{"formula": "AuAg2Zn", "sg": "P4/mmm", "xc": "MN12-SX", "density of states within about 0.2 eV of the Fermi level [states/eV per atom]": 0.232, "mean Fermi velocity [10⁵ m/s]": 13.60}
{"formula": "Pb3CdSTe3", "sg": "R3m", "xc": "GGA-PBEsol", "elastic Debye temperature [K]": 172.6}